DFT results

crystal & system & method & remark & result \\
\hline
the first transition state in the aqueous cleavage of the Si-N bond of Si(NHSiH3)2(NH2)-NH2 (a cluster model of silicon nitride) by HF & 3 further explicit waters, etchant at 1 mol/L, associative path; at this point: Si-F forms & ωB97M-V/SMD//B3LYP-D4 & - & Si(central)–N(leaving) Wiberg index 0.83; net atomic charge of the silicon centre from intrinsic atomic orbitals 1.75 e; IAO charge q(N) of the leaving atom -1.01 e; Si-F Wiberg bond order (forming bond) 0.12 \\
Li interstitial inside the layer of free-standing monolayer 2H-MoTe2 & - & rev-vdW-DF2 & the same atoms are lower as another defect; such values missed their lab check & (+1/0) charge transition level above the VBM -0.04 eV; (+1/0) charge transition level below the CBM 1.15 eV; (+1/0) charge transition level relative to the vacuum level -5.12 eV; (0/-1) charge transition level above the VBM 0.82 eV; (0/-1) charge transition level below the CBM 0.29 eV; (0/-1) charge transition level relative to the vacuum level -4.26 eV \\
AlN(10-10), with one NH2 on each top Al and one H on each top N & band of the less bonded N-H stretch of hydrogen-bonded NH2 bonded to Al (one mode per cell) at the reacting site after the step N-H* + SiMe3(NMe2) → N-SiMe3* + HNMe2, 0.9 nm² cell & r2SCAN+rVV10 & the product may have lower forms & mean internuclear distance r of the bonds taking part in the stretch 1.009 Å; bond-projected interatomic force constant in Cartesian coordinates 42.3 eV/Å²; H-bond contact distance between H and C 2.46 Å \\
low-density amorphous InGaZnO4 (4.75 g/cm³) & O atom (bonded to 1 In, 1 Ga and 2 Zn; 3.39 Å from the defect) at an O vacancy holding two H (charge 0; as two H on metals; the missing O was bonded to 1 Ga and 2 Zn; nearest metals Ga at 1.8 Å, Zn at 2.0 Å, Zn at 2.8 Å, In at 2.9 Å and Ga at 3.7 Å) & DFT-r2SCAN & such values missed their lab check; a learned potential made the glass & C_Q(¹⁷O) 2.92 MHz; EFG asymmetry parameter η 0.41 \\